Calculated properties

[r2SCAN+rVV10] unpassivated clean GaAs(110) surface, reaction GeH4(g) → GeH3* + H* (dissociative adsorption; GeH3 goes to the Ga atom and H to the As atom) at two bonded surface atoms (bare Ga and bare As), 1.35 nm² slab cell (remark: this method missed its lab check on barriers): energy barrier measured from the adsorbed state = 1.17 eV, relative energy of the transition state (zero = separated reactants) = 0.80 eV, reverse barrier = 0.85 eV, overall kinetic barrier (largest cumulative energy climb between any state and a later one) = 1.17 eV
[r2SCAN+rVV10//rev-vdW-DF2] reaction Al(N(CH3)2)3* → Al(N(CH3)2)2* + N(CH3)2* on Al-terminated RuAl(100) precovered with 1.9 dmbd per nm², 1.61 nm² cell, dmbd: 2,3-dimethylbutadiene (remark: the same calculation in rev-vdW-DF2 missed its lab check on clean surfaces' barriers; the layer rearranges into a higher form than its reference, and a lower one may exist): forward barrier Ea,fwd, referenced to the adsorbed reactant = 1.51 eV, apparent activation barrier, referenced to the gas-phase reactant = 0.75 eV
[r2SCAN molecular dynamics] initially bare Al(110), then modified (added F: 6.7 per nm²), recoil ejection of AlF from the surface, kick along the outward normal to the group AlF as a whole, which has 4 Al-F bonds to the surface and whose Al lies 1.64 Å below the highest atom, 0.90 nm² cell at 0 K, one trajectory after a recoil of 8.25 eV: max atomic displacement (slab atoms, at the time of AlF escape) = 0.88 Å
[harmonic transition-state theory on rev-vdW-DF2] dissociation of adsorbed SiH3N(CH3)2 into SiH2N(CH3)2* and H* on the Co/Si-terminated (100) surface of CoSi at a Cp precoverage of 1.9 nm⁻², simulation cell of 1.56 nm² in the surface plane (remark: this method missed its lab check on clean surfaces' barriers; it may split as it lands; may be too fast, as any rise to the separated fragments isn't counted): log10(kf/s⁻¹) at 200 °C = 13.0, log10(kf/s⁻¹) at 300 °C = 13.1, log10(kf/s⁻¹) at 400 °C = 13.1
[RPBE on r2SCAN geometries] Ta4N3 (I4/mmm), Ir on Ta's site, vacancy-ordered rock-salt structure, the lowest of the inequivalent sites (remark: not checked against measurements): Ir impurity formation energy, referenced to bulk Ir and bulk Ta = 2.40 eV
[HSE06 on r2SCAN+rVV10 geometries] ferroelectric orthorhombic ZrO2 (space group Pca21) with 6.25% of the anion sites occupied by Se, Zr32O60Se4 cell at its equilibrium lattice parameters (remark: not checked against measurements): calculated E_gap (counting any defect levels) = 3.25 eV
[r2SCAN meta-GGA] Cr located at the Σ5 (001) twist grain boundary of bcc Mo, solute swapped for a Mo atom 3.4 Å from the plane of the boundary, one per 0.99 nm² of boundary area (remark: this method missed its lab check): segregation energy from substitutional solution in bulk molybdenum (negative when the solute is bound) = -0.16 eV
[HSE06 hybrid DFT] c-BN, magnesium atom occupying a boron lattice site adjacent to hydrogen in an interstitial position, charge -1, spin 1/2, about C3v symmetry, nucleus: N with 4 B at 1.56 to 1.57 Å, 3.09 Å from the atom with the most spin (remark: this charge is never the stable one): ¹⁴N A-tensor eigenvalue of smallest magnitude = 5.29 MHz, ¹⁴N HFC principal value Aii (second largest in magnitude) = 5.29 MHz, ¹⁴N hyperfine A-tensor eigenvalue with the largest absolute value = 5.82 MHz, core polarisation term of the ¹⁴N isotropic HFCC = 0.11 MHz
[HSE06 hybrid DFT] AlInP2 (P-4m2), nitrogen atom occupying a phosphorus lattice site: nearest-neighbour N–Al distance, charge state 0 = 1.96 Å, off-center displacement of N (charge state 0) = 0.06 Å, nearest-neighbour N–Al distance, charge state -1 = 1.93 Å, off-center displacement of N (charge state -1) = 0.16 Å
[HSE06 hybrid DFT] cubic Y2O3, aluminum atom occupying an yttrium lattice site adjacent to a nitrogen atom occupying an oxygen lattice site, charge 0, spin 1/2, on the Y site with 6 O at a mean 2.28 Å, about C1 symmetry, nucleus: O with 4 Y at 2.23 to 2.34 Å, 3.14 Å from the atom with the most spin: ¹⁷O hyperfine coupling (Axx + Ayy + Azz)/3 = -6.22 MHz, anisotropic part b of the ¹⁷O hyperfine interaction (A∥ = a_iso + 2b) = -3.15 MHz, ¹⁷O quadrupolar coupling constant CQ = 0.79 MHz, η_EFG = 0.70, Voronoi atomic spin population ρ = 0.019 electrons, s-orbital spin population in the atom's PAW sphere = 0.001 electrons
[LAK on r2SCAN geometries] amorphous multicomponent oxide with In, Ga and Zn cations in a mole ratio of 2:1:2, O atom (bonded to 1 In and 3 Zn at 1.92 to 2.13 Å), no defects, quench #5 (remark: such values missed their lab check; a learned potential made the glass): NQCC C_Q for ¹⁷O = -1.87 MHz
[r2SCAN meta-GGA] Pd2Si (P-62m), silver diffusion by exchange with a vacancy, Pd-site substitutional–vacancy pair, vacancy also on the Pd site (remark: this method missed its lab check): activation energy of diffusion at a fixed vacancy concentration = 1.20 eV
[BEEF-vdW on rev-vdW-DF2 geometries] bare Ta(110) surface, ordered monolayer of the alkyne C6H10 (R-C≡CH → RCC* + ½ H2, R = butyl), surface density 5.21 molecules per nm², 2 in each cell (remark: this kind of calculation missed its lab check; such changes were mostly too negative): coating-induced work function change = -0.79 eV
[r2SCAN+rVV10] Si0.5Ge0.5(100) (2×1) reconstruction with one Cl on each atom of the dimers, etch step Cl(g) → Cl (on the site's own Ge), with none of the surface's bonds parted, though Ge-Ge is stretched to 3.0 Å (the first reaction of Cl• near the Ge-Si dimer bond of (*Ge)2(*SiCl)GeCl), initial-state d(Ge–Cl) = 2.16 Å, d(Ge–Ge) = 2.44, 2.45 Å, d(Ge–Si) = 2.47 Å, 1.22 nm² surface cell (remark: this method missed its lab check on barriers; another bond may react more easily; its electronic state is in doubt; one random arrangement of the alloy; semilocal DFT tends to lower or remove radicals' barriers; the etchant has already bound at the start; the saddle may be that of another motion; without the halogen atom's spin-orbit coupling): apparent activation barrier relative to the separated reactants = -1.25 eV
[binary-encounter-Bethe (BEB) theory on G0W0 levels//ωB97X-D3(BJ)] gaseous CCl2Br, name: bromodichloromethyl radical (remark: this method missed its lab check): peak total electron-impact ionisation cross-section = 12.7 Å²
[r2SCAN+rVV10] Mo(CO)6 adsorbed on H-terminated 4H-SiC(0001), with one H on each top Si atom, adsorbed without dissociation, 1.02/nm²: d_min(O_ads···H_surf), nonbonded = 2.79 Å
[transition-state theory with Eckart tunneling on PW6B95-D3(BJ)//ωB97X-D3(BJ)] vapor-phase conversion of Ti(CH3)Cl3 to Ti((CH3)3CNH)Cl3 by protonolysis with (CH3)3CNH2 (byproduct CH4) (remark: the same calculation in ωB97M-V missed its lab check on rates): log10 of the high-pressure-limit rate constant (cm³ molecule⁻¹ s⁻¹) at 100 °C = -23.8, log10 of the high-pressure-limit rate constant (cm³ molecule⁻¹ s⁻¹) at 200 °C = -22.3, log10 of the high-pressure-limit rate constant (cm³ molecule⁻¹ s⁻¹) at 300 °C = -21.3, log10 of the high-pressure-limit rate constant (cm³ molecule⁻¹ s⁻¹) at 400 °C = -20.4
[r2SCAN meta-GGA] interstitial H in amorphous In-Si oxide (In:Si = 5:1), charge -1, with H bonded to In at 1.85 Å, In at 1.88 Å, and 2.54 Å from the nearest O (remark: a learned potential made the glass; this method's wavenumbers just missed their lab check): harmonic ν_max of H = 1602 cm⁻¹, net charge on H by Bader partitioning = -0.43 e
[PBEsol on HSE06 geometries] B1 MgO, gallium atom occupying a magnesium lattice site adjacent to a lithium atom occupying a magnesium lattice site, charge -1, spin 1/2, about C2v symmetry, nucleus: Li with 6 O at 2.10 to 2.21 Å, part of the defect, 2.9 Å from the atom with the most spin (remark: this charge is never the stable one): a_iso(⁷Li) = 1.60 MHz, anisotropic ⁷Li hyperfine constant b (A∥ = a + 2b) = 0.46 MHz, ⁷Li quadrupole coupling constant (QCC) = -0.04 MHz, Voronoi atomic spin population ρ = 0.001 electrons
[HSE06-D3//r2SCAN+rVV10] SiMe3Cl adsorbed on bare rutile GeO2(110), adsorbed without dissociation, 0.93/nm² (remark: not checked against measurements; depends on the slab's thickness; at best metastable, as a reacted form is lower in r2SCAN+rVV10): adsorbate binding energy Eb (more negative = stronger binding) = -1.06 eV
[r2SCAN meta-GGA] TiN (Fm-3m), (100) cleavage through a layer of interstitial O, O sheet, 2.79 per nm² or 1 per 4 primitive cells of the plane, charge-balanced cell, cut between atomic planes 2.12 Å apart, Ti and N outermost on either side, post-cleavage relaxed surface with O: electron work function (of the face with O) = 5.55 eV
[PBE0-D3(BJ) on r2SCAN+rVV10 geometries] amorphous phase of MgSiO3, one H2O molecule, at one cell's bottleneck, in a ring of 2 Mg, 5 Si and 7 O atoms, centred 1.65 Å from the nearest atom of the undisturbed glass, closest contact H to O 1.65 Å (remark: not checked against measurements; a learned potential made the glass; for the intact gas, which may also react with the glass; a lower path may be missing): energy barrier for permeation from the gas phase to the highest saddle point on the most favourable path through the glass = 0.62 eV, bottleneck energy of the easiest diffusion path through the glass, relative to the most stable site = 1.99 eV
[rev-vdW-DF2] CHOH adsorbed on the (111) surface of iridium precovered with 1.9 hfac per nm², 1.61 nm² cell, hfac: hexafluoroacetylacetonate: smallest bond length between C of the adsorbate and Ir of the surface = 1.93 Å, intramolecular C–H bond length of the adsorbed species = 1.11 Å, intramolecular C–O bond length of the adsorbed species = 1.29 Å, intramolecular O–H bond length of the adsorbed species = 1.03 Å
[LDA on r2SCAN+rVV10 geometries] wurtzite Al0.86B0.14N(0001) sandwiched between short-circuited W-terminated WN(0001) electrodes, 8 cation monolayers (ML), ordered zigzag-chain arrangement of the rarer cation, NiAs-type WN lattice-matched to the film by strain, one domain (remark: not checked against measurements; the electrode is strained by up to 5.5%; an interface reacted): E⊥ in the film (normal to the film plane, negative if opposing P) = 1.6 MV/cm